DFT results

formula; case; theory; remark; result
pristine Ru(0001); "reaction Hf(MeCp)2Me(OMe) → C14H19HfO* + H* (by C-H scission; Hf(MeCp)2Me(OMe) = methoxo(methyl)bis(methylcyclopentadienyl)hafnium) at a full inhibitor layer of pyridine (bound by pyridine → pyridine*; 2.5 per nm²), less one molecule per cell,, 1.57 nm² cell"; r2SCAN+rVV10; an unconfirmed saddle; "q_Bader of the reacting C atom at the transition state -0.33 e; q_Bader of the reacting H atom at the transition state -0.03 e"
initially clean amorphous InGaZnO4 with 3.4 O atoms per nm² each replaced by 2 F; removal of one surface atom as GaF3(g), 1.16 nm² cell; RPBE//r2SCAN+rVV10; "not checked against measurements; a rebuilt layer, which a real surface needn't reach; an upper bound; one patch of a glass that a learned potential made"; energy of removal at the most favourable site found, using surface ligands where any are needed 2.95 eV
gas-phase reaction BMe2(SiCl3) → BMe2 + SiCl3; -; PBE0-D3(BJ); not checked against measurements; "DH_298 (bond dissociation enthalpy) 358.9 kJ mol⁻¹; ΔS_rxn at 298 K and 1 bar 168 J/(mol K)"
Si(110):H with one H on every atop site; gain peak (mostly the umbrella of CH3 bonded to Si) in the infrared difference spectrum (after less before, reacting groups only, field normal to the surface, 20 cm-1 line width) of the step Si-H* + SiMe3(NMe2) → Si-SiMe3* + HNMe2, 1.3 nm² cell; r2SCAN+rVV10; "not checked against measurements; this method's intensities are noisy on Si and Ge, and weak ones by twofold or more; the product may have lower forms"; IR band strength gained per cell, quoted for a single line with the same peak height 6.3 km/mol
amorphous SiO2 surface with a coverage of 4.1 OH/nm²; "etch step (*O)Si(OH)3 + H2O(g) + H2O(g) → *OH + H2O(g) + Si(OH)4(g) (H2O breaking the last Si-O back bond, with a second H2O as the proton's relay; once the site has reacted with 2 H2O), at the Si that starts bonded to O at 1.61, O at 1.61, O at 1.63 and O at 1.65 Å, whose 1.63 Å bond breaks, 1.45 nm² cell"; HSE06-D3(BJ)//r2SCAN+rVV10 with a CCSD(T) cluster correction; "r2SCAN+rVV10 missed its lab check on barriers; a higher saddle may lie on the way; one patch of a glass that a learned potential made; one site of one small amorphous model; the surface is metastable, as it has a lower form"; "barrier height ΔE‡ above the adsorbed pre-reaction complex 1.82 eV; barrier height relative to the separated reactants 0.53 eV; reverse barrier height measured from the adsorbed product state 1.22 eV; maximum energy increase from any state to any later state along the reaction path, counting desorption 2.05 eV"
gaseous InHCl⁻; singlet, anion of: chlorohydridoindium; ωB97X-D3(BJ); -; "Hirshfeld charge on In -0.18 e; Hirshfeld charge on H -0.29 e; Hirshfeld charge on Cl -0.54 e"
pristine Mo(110); reaction MoO2Br2 → MoOBr2* + O*, 1.12 nm² cell; optB88-vdW//r2SCAN+rVV10; "r2SCAN+rVV10 missed its lab check on barriers; a higher saddle may lie on the way; a structure isn't fully relaxed; an unconfirmed saddle; the adsorbed molecule has a nearly broken bond"; barrier height measured from the adsorbed state 0.08 eV
atomic N adsorbed on bare bixbyite Y2O3(111); coverage 0.52 per nm²; r2SCAN+rVV10; -; "net charge of the adsorbed species by Bader partitioning -0.55 e; vacuum level shift ΔE_vac due to adsorption 0.18 eV; unsigned net spin moment of the adsorbate by Hirshfeld population analysis 0.71 μB"
2L WS2 (3R, AbA/BcB); at +4% biaxial strain, sites lettered from the bottom, anions in capitals; HSE06 on r2SCAN+rVV10 geometries; not checked against measurements; "EVB(K) − E_(VB−1)(K) 65 meV; average electrostatic potential at the top-layer atoms relative to the bottom-layer atoms -59.1 mV"
interstitial H in amorphous In-Ga-Zn-O with an In:Ga:Zn atomic ratio of 1:3:6; 154-atom sample no. 6, Fermi level at the conduction band minimum, against ½H2; HISS; "a learned potential made the glass; the activation energy is too high, to judge by measurements"; ΔEf(min) + ΔEm(long-range) for charge state +1 0.83 eV
Hacac adsorbed on Al/Ir-terminated IrAl(110); Hacac: acetylacetone (enol); detailed balance with unit sticking on rev-vdW-DF2; this method missed its lab check on binding energies; "common logarithm of the desorption rate coefficient k_des in s⁻¹ at 200 °C 4.3; common logarithm of the desorption rate coefficient k_des in s⁻¹ at 300 °C 7.0; common logarithm of the desorption rate coefficient k_des in s⁻¹ at 400 °C 8.8"
ferroelectric orthorhombic hafnium dioxide; Au_i, in the lowest form on its migration path; HSE06; "a rival form or path lies close; not checked against measurements"; "lowest principal value of the elastic dipole tensor for q = +3, EF = E_VBM (positive = expansive) 24.6 eV; middle principal elastic dipole moment at charge +3, Fermi level at VBM (sign convention: positive expands the crystal) 26.9 eV; P_max(q = +3, EF = E_VBM), largest eigenvalue of the elastic dipole tensor (positive = expansion) 49.9 eV"
pyrrole adsorbed on bare Co(0001); coverage 1.19 per nm², intact; r2SCAN+rVV10; -; "surface deformation energy 0.18 eV; adsorbate deformation energy 1.41 eV; interaction energy of the strained adsorbate and surface in the distortion/interaction analysis -3.01 eV; change in nonlocal dispersion energy on adsorption -0.58 eV"
amorphous indium gallium oxide with an atomic In:Ga ratio of 3:1; "O atom (bonded to 2 In and 1 Ga; 3.60 Å from the defect) at an O vacancy (charge 0; the missing O was bonded to 4 In; nearest metals In at 1.9 Å, In at 2.1 Å, In at 2.3 Å, In at 3.0 Å and Ga at 3.2 Å)"; r²SCAN; "such values missed their lab check; a learned potential made the glass; it may ionize in a larger cell"; "nuclear quadrupole coupling constant C_Q of ¹⁷O 4.36 MHz; ηQ 0.84"
amorphous phase of In-Ga-Zn-O with 2:1:1 cation stoichiometry; "Zn atom (neighbours O at 1.89, 1.91 and 2.06 Å; H at 1.66 Å; nearest metal In at 2.88 Å; 1.66 Å from the defect) at an O vacancy holding one H (charge -1; as H on metal; the missing O was bonded to 3 In and 1 Zn; nearest metals Ga at 1.6 Å, In at 1.7 Å, In at 2.4 Å, Zn at 3.0 Å and In at 3.6 Å)"; LAK on r2SCAN geometries; "such values missed their lab check; a learned potential made the glass; metals trap two of the electrons, and in HSE06 such forms are almost never as stable as charge +1"; "C_Q (e²qQ/h) of ⁶⁷Zn -24.7 MHz; ηQ 0.73"
polar orthorhombic (Pca21) Hf0.5Zr0.5O2 with Ca on 3.12% of the cation sites and compensating vacancies on 1.56% of the O sites; (111) film at +1% biaxial strain, one quasi-random Zr16Hf15CaO63 cell, uniform polarization reversal through the tetragonal structure; PBEsol; "the same calculation in r2SCAN+rVV10 missed its lab check; real films switch at far lower fields"; "ideal coercive field from the steepest point of the switching energy profile, forward 10.2 MV/cm; intrinsic coercive field for backward switching, from the steepest slope of the energy path 7.5 MV/cm"
pristine W(110); "tricarbonyl(cycloheptatriene)molybdenum adsorbed on a full inhibitor layer of 3-hexyne (bound by hexyne → C6H9* + ½ H2; 3.4 per nm²), 1.48 nm² cell, gas at 10 Pa"; transition-state theory on optB88-vdW//r2SCAN+rVV10; "not checked against measurements; with estimated vibrations"; log10 of the equilibrium fractional coverage by the intact molecule at 250 °C, ignoring reactions -7.7
loss of one H atom from adsorbed C2H6 to the Rh(111) surface, leaving C2H5* and H*; -; harmonic transition-state theory on RPBE//rev-vdW-DF2; -; "log10 of the site-normalized backward rate constant in s⁻¹ at unit coverages, 300 °C 8.6; common logarithm of the reaction probability per molecule striking the surface from the gas at 300 °C -10.6"
wurtzite Al0.75Sc0.25N with B on 8.33% of the cation sites; (0001) film at +2% biaxial strain, one quasi-random Al32Sc12B4N48 cell; PBEsol; not checked against measurements; "lattice constant a 3.275 Å; unit-cell parameter c 4.833 Å"
β-trisilicon tetranitride; Os_Si, net spin 1 μB at charge -5 and 0 μB at charge -6; HSE06; "an unsure charge correction; such barriers missed their lab check, and real ones can be far lower"; "classical barrier for electron capture at charge state -5 (configuration-coordinate diagram) 0.03 eV; electron capture barrier from Marcus theory (initial charge state -5) 0.03 eV"
aqueous [CrCl4(H2O)2]⁻; octahedral, quartet; B3LYP-D4/C-PCM with no outer waters; -; "shortest Cr–Cl bond distance 2.326 Å; maximum Cr–Cl bond length 2.365 Å; bond length R(Cr–OH₂) 2.113 Å"
amorphous Si2N2O; reaction Si-N + H2 → Si-H + H-N of one molecule with one Si-N bond, mean over 3 typical bonds; r2SCAN+rVV10; "this method missed its lab check on reaction energies; a learned potential made the glass; at some sites the attacked bond doesn't fully break"; energy of reaction from the separated gas molecule and glass, negative when energetically favored 1.85 eV
interstitial H in amorphous In-Ga-Zn-O with an In:Ga:Zn atomic ratio of 5:1:3; 168-atom sample no. 2; HSE06 + transition-state theory with r2SCAN prefactors; "a learned potential made the glass; the activation energy is too high, to judge by measurements"; "effective activation energy of defect diffusion, charge state +1, 100 to 400 °C 1.63 eV; log10 of the diffusion pre-exponential factor D0 in cm²/s, charge state +1, 100 to 400 °C -0.2"
formation of [Ni(C2H7NO)(H2O)4]²⁺ from [Ni(H2O)6]²⁺ and C2H7NO with release of 2 H2O in aqueous solution; ligand, in any protonation state: ethanolamine; PBE0-D3(BJ)/SMD//B3LYP-D4 with 12 explicit outer waters; "the same calculation in ωB97M-V/SMD missed its lab check; the method's mean absolute error on like measurements is 2.2 log units"; log10 K_assoc at T = 25 °C 7.8